DFT results

| Compound | Symmetry | Case | Functional | Result |
|---|---|---|---|---|
| monoclinic Pt(SO₄)₂ | C2/m | - | r2SCAN+rVV10 | atomic volume 12.8 Å3/atom |
| orthorhombic BaBiO(BO₃) | Pnma | - | r²SCAN | rms atomic displacement of barium per Cartesian direction at 298 K 0.093 Å; rms atomic displacement of bismuth per Cartesian direction at 298 K 0.091 Å; rms atomic displacement of boron per Cartesian direction at 298 K 0.093 Å; rms atomic displacement of oxygen per Cartesian direction at 298 K 0.108 Å |
| Ti2Rh6B | Fm-3m | - | r²SCAN | ω_p 4.6 eV; RMS Fermi speed 0.45 ×10⁶ m/s; spin-summed density of states at the Fermi energy 0.54 per eV per atom; electron–phonon mass-enhancement parameter λ 0.31; transport EPC parameter 0.33; phonon energy at which the cumulative transport electron-phonon coupling reaches half its total 19 meV |
| CuS2O6F2 | P-1 | - | r2SCAN+rVV10 | net spin moment 0.00 μB/atom |
| monoclinic LiLa₂TaO₆ | P2₁/c | - | r²SCAN | formation enthalpy -3.39 eV atom⁻¹ |
| monoclinic Ba₃Ag₂Te₄ | C2/m | - | r2SCAN and r2SCAN+rVV10 | maximum polar-mode LO frequency ω_LO 150 cm-1 |
| CaCo2Si2 | I4/mmm | - | r²SCAN | phonon cutoff energy 51 meV |
| tetragonal TmAgTe₂ | - | 300 K | r2SCAN+rVV10 | lattice thermal conductivity (κ_l) along [100] 1.3 W m⁻¹ K⁻¹; b-direction phonon thermal conductivity k_ph 1.3 W m⁻¹ K⁻¹; κ_lat (c axis) 1.2 W m⁻¹ K⁻¹ |